DFT results

When Ce2PuS6 (Immm) is calculated with r2SCAN, the conduction-band effective mass is 16.00 mₑ.
When Cs2Er2PuS6 (C2/m) is calculated with r2SCAN+rVV10, the conduction-band effective mass is 40.00 mₑ.
When Mg2Al2S5 (P-3m1) is calculated with r2SCAN+rVV10, the conduction-band effective mass is 0.47 mₑ.
We ran r2SCAN on KTaCl2F4 (P42/mcm) and found that its conduction-band effective mass is 13.00 mₑ.
We ran r2SCAN+U on barium hexafluoronickelate(IV) (BaNiF6) (R-3m) and found that its conduction-band effective mass is 3.60 mₑ.
When Ca2ScGaTe5 (Cmc21) is calculated with r2SCAN+rVV10, the conduction-band effective mass is 0.35 mₑ.
When CsLiHgSe2 (I-4m2) is calculated with r2SCAN+rVV10, the conduction-band effective mass is 0.20 mₑ.
When KBa4(BO3)3 (Ama2) is calculated with r2SCAN, the conduction-band effective mass is 0.59 mₑ.
When PbN2I2 (C2/m) is calculated with r2SCAN+rVV10, the conduction-band effective mass is 0.44 mₑ.
We ran r2SCAN+rVV10 on Sr2O(OH)2 (P-3m1) and found that its conduction-band effective mass is 0.49 mₑ.
When Sr3TeO4Br2 (Amm2) is calculated with r2SCAN, the conduction-band effective mass is 1.10 mₑ.
When GaP3O9 (Cc) is calculated with r2SCAN, the conduction-band effective mass is 0.55 mₑ.